{"compound": "hexagonal Cu3 Si1", "space_group": "P6_3/mmc, No. 194", "system": "(0001) surface plane, film 4.1 angstroms in thickness", "method": "r2SCAN+D4", "surface energy [J/m²]": 1.52}
{"compound": "TiTa2Ru4Al", "system": "(110) film, about 9 Å thick, with Ga for the outermost Al", "method": "DFT (LDA)", "work function [eV]": 4.54}
{"compound": "RhAgTe4", "space_group": "P2/m", "system": "(100) surface, 20.5 Å film", "method": "optB86b-vdW", "density of states within about 0.2 eV of the Fermi level [states/eV per atom]": 0.352}
{"compound": "rhombohedral Hf2 Ni1 Pt1 Si2", "space_group": "R3m, No. 160", "system": "(11-20) surface plane, film 10.4 angstroms in thickness", "method": "DFT-r2SCAN", "ionization energy [eV]": 4.11}
{"compound": "tetragonal ordered Rb0.5K0.5HI2", "space_group": "I422, No. 97", "method": "MACE-MPA-0 (machine-learned potential)", "volume [Å³ per atom]": 38.0}
{"compound": "orthorhombic Bi1 Ca2 Cd1 Sb1", "space_group": "Cmc2_1, No. 36", "method": "DFT-r2SCAN", "bulk modulus [GPa]": 37}
{"compound": "Ti2TaGe6", "space_group": "C222", "system": "(001) surface, 13.5 Å film", "method": "DFT-HSE06", "density of states within about 0.2 eV of the Fermi level [states/eV per atom]": 0.470}
{"compound": "rhombohedral Se1 Si1 Y2", "space_group": "R-3m, No. 166", "method": "PET-OMat-S (machine-learned potential)", "bulk modulus [GPa]": 64}
{"compound": "trigonal Cd5 Mg1 S1 Te5", "space_group": "P3m1, No. 156", "method": "M06-HF", "theoretical widest gap near the Fermi level [eV]": 6.334, "theoretical gap between filled and empty levels [eV]": 6.334}
{"compound": "trigonal Hf1 Se3 Te3 Zr2", "space_group": "P3m1, No. 156", "system": "sulfur atom occupying a tellurium lattice site (S_Te) (site 3 of 3), on 1 of 12 sublattice sites", "method": "HSE06+D3(BJ)", "substitution energy [eV]": -1.15}
{"compound": "hexagonal As1 Hf6 Mn1 P1", "space_group": "P-6, No. 174", "method": "DFT-PBEsol", "volume [Å³ per atom]": 17.9}
{"compound": "tetragonal ordered BaZr0.5Ti0.5O3", "space_group": "P4mm, No. 99", "system": "antimony atom occupying a titanium lattice site (Sb_Ti), on 1 of 4 sublattice sites", "method": "DFT-r2SCAN", "lattice constant a [Å]": 5.810, "lattice constant c [Å]": 4.155, "mean distance from the doped site to its 5 nearest neighbours [Å]": 1.990, "change in volume per atom [%]": 0.537}
{"compound": "CaMo2O4", "space_group": "Cmcm", "method": "PBEsol+DMFT", "largest lasting moment of a d shell in the paramagnet [μB]": 0.486, "largest instantaneous moment of a d shell [μB]": 1.691}
{"compound": "cinnabar (HgS)", "space_group": "P3221", "system": "P substituting for S, 1 in 12", "method": "rev-vdW-DF2", "remark": "doubtful: the moment doesn't fit the electron count, so bands are partly filled on this k-mesh", "net spin moment of the cell [μB]": 0.776, "largest spin moment on one atom [μB]": 0.156}
{"compound": "Cu2HfSe3", "space_group": "C2/m", "method": "DFT-HSE06", "theoretical smallest direct gap [eV]": 1.552}
{"compound": "KFeAgF6", "space_group": "C2", "method": "PET-OMat-S (machine-learned potential)", "remark": "without LO-TO splitting", "highest zone-center phonon [cm⁻¹]": 504}